initially pristine wurtzite ZnO(10-10) with HCl adsorbed at 1.5 nm⁻², reaction HCl(g) → HCl(surface, split or whole), cell area 1.34 nm²
functional: r2SCAN+rVV10
remark: not checked against measurements
mean reaction energy between zero coverage and this coverage: -2.34 eV
average reaction energy from 0.7 per nm² to this coverage: -2.47 eV